LiTl<sub>2</sub>Bi<sub>3</sub>Se<sub>6</sub> (C2/m) ((010) plane strained biaxially by +1.5%) was studied in HSE06@PBE, where its calculated electronic band gap equals 0.82 eV.

ordered Si<sub>0.5</sub>Ge<sub>0.5</sub> (P-6m2) was studied in GW (G0W0@PBE), where its calculated electronic band gap equals 0.93 eV. Experimentally, Si0.5Ge0.5 (alloy, amorphous) has an optical gap of 1.43 eV (film, hydrogenated a-Si,Ge:H, about 50 at.% Ge, magnetron sputtered, Tauc plot).

wurtzite gallium arsenide was studied in r²SCAN, where its calculated electronic band gap equals 0.96 eV. In the lab, GaAs (phase not stated) shows a band gap of 1.42 eV (crystalline material).

YInAl2O6 (P-3m1) (on the lattice of ScInAl2O6) was studied in HSE, where its calculated electronic band gap equals 4.82 eV.